DFT results

With r²SCAN+rVV10, we obtain for tetrakis(dimethylamido)hafnium adsorbed on a full inhibitor layer of octylphosphonic acid (bound by OctPO3H2 + OH* → PC8H17O3* + H* + H2O; 5.0 per nm²), less one molecule per cell, on OH-terminated amorphous HfO₂ (6.7 OH nm⁻²) (A = 1.19 nm² per cell) (remark: not checked against measurements; one patch of a glass that a learned potential made; the reference layer relaxed to a lower form) an adsorption energy for molecular (undissociated) adsorption, negative if favourable of -0.73 eV.

Calculations on the reaction O-H* + HfCl4 → O-HfCl3* + HCl at a full inhibitor layer of (dimethylamino)dimethyl(3,3,3-trifluoropropyl)silane (bound by SiMe2(C2H4CF3)(NMe2) + H* → SiC5H10F3* + C2H7N; 2.1 per nm²), less one molecule per cell, on OH-terminated amorphous SiO₂ (4.1 OH nm⁻²) (1.45 nm² surface unit cell, gas-phase pressure of 10 Pa) with transition-state theory on r²SCAN+rVV10 (remark: not checked against measurements; one patch of a glass that a learned potential made; the slab has a lower form; with estimated vibrations) yield a lg(r_net / s⁻¹) per site, competing pathways excluded, T = 150 °C of 3.2, a lg(r_net / s⁻¹) per site, competing pathways excluded, T = 250 °C of 2.5 and a lg(r_net / s⁻¹) per site, competing pathways excluded, T = 350 °C of 2.0.

Calculations on the reaction [C6H6N]* + WF6 → F* + [C6H6N]WF5* at a full inhibitor layer of aniline (bound by aniline → C6H6N* + ½ H2; 2.7 per nm²) on W(110) (clean surface) (A = 1.48 nm² per cell) with rev-vdW-DF2//r²SCAN+rVV10 (remark: not checked against measurements; from a constrained structure, not a true saddle; the adsorbed precursor is ionized, so this holds only at about one per cell) yield a ΔE‡ (from the adsorbed state) of 1.25 eV.

With transition-state theory on r²SCAN+rVV10, we obtain for the reaction [C6H12BO2]* + Ru(tmm)(CO)3 → [C6H12BO2]Ru(tmm)(CO)2* + CO (Ru(tmm)(CO)3 = tricarbonyl(trimethylenemethane)ruthenium) at a full inhibitor layer of pinacolborane (bound by HBpin → BC6H12O2* + ½ H2; 2.5 per nm²) on bare Ru(0001) (1.57 nm² cell, gas at 10 Pa) (remark: not checked against measurements; a structure isn't fully relaxed; from a constrained structure, not a true saddle; the final products' energy is unknown; with estimated vibrations) a lg(r_net / s⁻¹) per site, competing pathways excluded, T = 150 °C of -34.3, a lg(r_net / s⁻¹) per site, competing pathways excluded, T = 250 °C of -28.0 and a lg(r_net / s⁻¹) per site, competing pathways excluded, T = 350 °C of -23.7.

Calculations on the reaction [C6H6N]* + Ru(acac)2(CO)2 → acac* + [C6H6N]Ru(acac)(CO)2 (Ru(acac)2(CO)2 = bis(acetylacetonato)dicarbonylruthenium) at a full inhibitor layer of aniline (bound by aniline → C6H6N* + ½ H2; 5.4 per nm²) on Cu(111) (clean surface) (1.48 nm² surface unit cell, gas-phase pressure of 10 Pa) with transition-state theory on rev-vdW-DF2//r²SCAN+rVV10 (remark: not checked against measurements; a surface atom is drawn up, over an unknown barrier; from a constrained structure, not a true saddle; with estimated vibrations) yield a kB T² d ln k/dT for the reaction from the adsorbed state at 250 °C of 2.96 eV, a lg(k/s⁻¹) for the reaction starting from the adsorbed state, 250 °C of -15.7 and a log10 of the fraction of impinging molecules that react at 250 °C of -31.0.

With transition-state theory on optB88-vdW//r²SCAN+rVV10, we obtain for the reaction Ru(tmm)(CO)3 → Ru(tmm)(CO)2* + CO* (Ru(tmm)(CO)3 = tricarbonyl(trimethylenemethane)ruthenium) at a full inhibitor layer of iodoethane (bound by EtI → C2H5* + I*; 1.7 per nm²), less one molecule per cell, on TiN (100), bare (1.78 nm² surface unit cell, gas-phase pressure of 10 Pa) (remark: not checked against measurements; an unconfirmed saddle; its electronic state is in doubt; the product can fall back, so it assumes a further step that takes 1 s; with estimated vibrations) a lg(r_net / s⁻¹) per site, competing pathways excluded, T = 150 °C of 3.0, a lg(r_net / s⁻¹) per site, competing pathways excluded, T = 250 °C of 1.7 and a lg(r_net / s⁻¹) per site, competing pathways excluded, T = 350 °C of -0.6.